First-principles data

| formula | space group | case | theory | result |
|---|---|---|---|---|
| cubic K2TaAlO6 (potassium tantalum aluminum oxide) | Fm-3m | -1.5% uniaxial strain along [001] | r2SCAN | calculated density 5.371 g/cm3; mean nearest-neighbour distance 2.080 Å; d_min(K–first shell) 2.746 Å; maximum distance from K to its first-shell neighbors 2.772 Å; average Poisson strain 0.360 % |
| monoclinic CuNbO3 (copper niobium oxide) | C2/m | - | r2SCAN | Hill shear modulus 27.02 GPa; VRH-averaged elastic modulus E 69.73 GPa; VRH Poisson's ratio 0.291; polycrystalline P-wave velocity 4.301 km/s; S-wave velocity of the polycrystalline material 2.337 km/s |